Computed values

Task: estimate the PBEsol ΔSCF on r2SCAN+rVV10 geometries result for a surface Hf atom (bonded to 6 O, and to N of the adsorbate; 1.5 Å below the adsorbate-free surface's top heavy atom; one of 2 alike) beside the adsorbed product of the step O-H* + Ta(NtBu)(NEt2)3 → O-Ta(NtBu)(NEt2)2* + HNEt2 on monoclinic HfO2(-111) hydroxylated to 2.3 bridged and 2.3 terminal OH groups/nm² (surface concentration Γ = 0.76 nm⁻²) (remark: its lab check passed, but had no case like this; its calibration, in a metal, may not carry over; the product may have lower forms; less sure for a transition metal in a compound).
Answer: core-level Hf 4f7/2 binding energy (from the vacuum level of the adsorbate-free surface, calibrated to one measured line) 20.84 eV